Simulation summary

Crystal	System	Functional	Remark	Result
clean W(110) surface	reaction HfCp(OMe)3 → Hf(C5H5)(OMe)2* + OMe* (HfCp(OMe)3 = (cyclopentadienyl)trimethoxohafnium) at a full inhibitor layer of aniline (bound by aniline → C6H6N* + ½ H2; 2.7 per nm²), 1.48 nm² cell, gas at 10 Pa	transition-state theory on optB88-vdW//r2SCAN+rVV10	not checked against measurements; from a constrained structure, not a true saddle; the final products' energy is unknown; with estimated vibrations	log10 of the net rate per site in s⁻¹, ignoring competing reactions (150 °C) -31.5; log10 of the net rate per site in s⁻¹, ignoring competing reactions (250 °C) -26.7; log10 of the net rate per site in s⁻¹, ignoring competing reactions (350 °C) -23.4
amorphous HfO2 surface with an OH density of 6.7 nm⁻²	reaction C7H5O2* + H* → PhCOOH at a full inhibitor layer of benzoic acid (bound by PhCOOH + OH* → C7H5O2* + H2O; 5.0 per nm²), 1.19 nm² cell	transition-state theory on optB88-vdW//r2SCAN+rVV10	r2SCAN+rVV10 missed its lab check on layers' densities and losses; one patch of a glass that a learned potential made; the loss may only thin the layer	log10 of the net rate per site in s⁻¹, ignoring competing reactions (150 °C) -0.9; log10 of the net rate per site in s⁻¹, ignoring competing reactions (250 °C) 3.0; log10 of the net rate per site in s⁻¹, ignoring competing reactions (350 °C) 5.7; log10 of the net rate per site in s⁻¹, ignoring competing reactions (450 °C) 7.5
pristine (100) surface of TiN	reaction HfCl4 → HfCl3* + Cl* at a full inhibitor layer of ethanol (bound by EtOH → C2H5O* + ½ H2; 6.7 per nm²), 1.78 nm² cell, gas at 10 Pa	transition-state theory on r2SCAN+rVV10	not checked against measurements; from a constrained structure, not a true saddle; the top is only an upper limit; the top may be a constrained point on the way into the layer; with estimated vibrations	log10 of the net rate per site in s⁻¹, ignoring competing reactions (150 °C) -8.5; log10 of the net rate per site in s⁻¹, ignoring competing reactions (250 °C) -7.1; log10 of the net rate per site in s⁻¹, ignoring competing reactions (350 °C) -6.2
bare Cu(111)	reaction [C2H3O2]* + Ru(PhEt)(Et-chd) → [C2H3O2]Ru(PhEt)* + Et-chd (Ru(PhEt)(Et-chd) = (1-ethyl-1,4-cyclohexadiene)(ethylbenzene)ruthenium) at a full inhibitor layer of acetic acid (bound by AcOH → C2H3O2* + ½ H2; 6.7 per nm²), less one molecule per cell,, 1.48 nm² cell, gas at 10 Pa	transition-state theory on r2SCAN+rVV10	not checked against measurements; from a constrained structure, not a true saddle; the products lie above the transition state; with estimated vibrations	log10 of the net rate per site in s⁻¹, ignoring competing reactions (150 °C) -15.0; log10 of the net rate per site in s⁻¹, ignoring competing reactions (250 °C) -11.3; log10 of the net rate per site in s⁻¹, ignoring competing reactions (350 °C) -8.8
methylated amorphous SiO2 with 2.8 Si-CH3/nm² and 1.4 OH/nm² (model of SiOCH)	reaction PhPO3H2 → C6H6O3P* + H* (by O-H scission, opening one of the surface's Si-O bonds; PhPO3H2 = phenylphosphonic acid), 1.45 nm² cell, gas at 10 Pa	transition-state theory on r2SCAN+rVV10	this method missed its lab check on sticking probabilities; a lower path may exist; one patch of a glass that a learned potential made; the product can fall back, so it assumes a further step that takes 1 s; the slab may have a lower form; with estimated vibrations	log10 of the net rate per site in s⁻¹, ignoring competing reactions (150 °C) -10.3; log10 of the net rate per site in s⁻¹, ignoring competing reactions (250 °C) -10.5; log10 of the net rate per site in s⁻¹, ignoring competing reactions (350 °C) -11.4; log10 of the net rate per site in s⁻¹, ignoring competing reactions (450 °C) -12.0
β-Si3N4(0001) with 6.0 OH and 6.0 NH per nm², carrying the product of O-H* + Ru(PhEt)(Et-chd) → O-Ru(PhEt)(Et-chd·H)*	reaction Ru(PhEt)(Et-chd·H)* + H2 → RuH(PhEt)(Et-chd·H)* + H* (with that H on an atom that held the fragment), 1.50 nm² cell, gas at 10 Pa	transition-state theory on ωB97M-V//r2SCAN+rVV10	not checked against measurements; a by-product's leaving isn't counted; a lower path may exist; a product has no bond to the surface, and might desorb; other bonds change too; the product can fall back, so it assumes a further step that takes 1 s; the slab has a lower form; with estimated vibrations	log10 of the net rate per site in s⁻¹, ignoring competing reactions (150 °C) -7.9; log10 of the net rate per site in s⁻¹, ignoring competing reactions (250 °C) -5.8; log10 of the net rate per site in s⁻¹, ignoring competing reactions (350 °C) -5.2; log10 of the net rate per site in s⁻¹, ignoring competing reactions (450 °C) -6.0
clean Mo(110) surface	reaction C4H11OSi* → CH3* + C3H8OSi* at a full inhibitor layer of methoxytrimethylsilane (bound by SiMe3(OMe) → SiC4H11O* + ½ H2; 2.6 per nm²), 1.54 nm² cell	transition-state theory on optB88-vdW//r2SCAN+rVV10	r2SCAN+rVV10 missed its lab check on layers' densities and losses; a higher saddle may lie on the way; faster ways of decomposing weren't searched; other bonds change too; the product can fall back, so it assumes a further step that takes 1 s; the products may lie far above their lowest places; with estimated vibrations	log10 of the net rate per site in s⁻¹, ignoring competing reactions (150 °C) -2.8; log10 of the net rate per site in s⁻¹, ignoring competing reactions (250 °C) -2.4; log10 of the net rate per site in s⁻¹, ignoring competing reactions (350 °C) -2.1; log10 of the net rate per site in s⁻¹, ignoring competing reactions (450 °C) -1.9
clean Ru(0001) surface	reaction RuO4 → RuO3* + O* at a full inhibitor layer of butanoic acid (bound by nPrCOOH → C4H7O2* + ½ H2; 6.3 per nm²), 1.57 nm² cell, gas at 10 Pa	transition-state theory on r2SCAN+rVV10	not checked against measurements; from a constrained structure, not a true saddle; the adsorbed precursor is ionized, so this holds only at about one per cell; the inhibitors move aside, over an unknown barrier; the rate leaves out the wait in a deeper state, so may be far too fast; the top may be a constrained point on the way into the layer; with estimated vibrations	log10 of the net rate per site in s⁻¹, ignoring competing reactions (150 °C) -21.2; log10 of the net rate per site in s⁻¹, ignoring competing reactions (250 °C) -17.0; log10 of the net rate per site in s⁻¹, ignoring competing reactions (350 °C) -14.2